## Y4NS3 (space group Cmmm, No. 65)
MS-B86bl results
energy of formation: -1.89 eV per atom

## MgHgZn3Se5 (space group R3m, No. 160)
GGA-PBEsol results
energy of formation: -0.66 eV per atom

## Sr2YLaIr (space group P4/mmm, No. 123)
AM05 results
energy of formation: 0.07 eV per atom

## Mg6Te5S (space group Pm)
r2SCAN+D3(BJ) results
remark: doubtful: it includes the strain energy of another functional's geometry
energy of formation: -1.12 eV per atom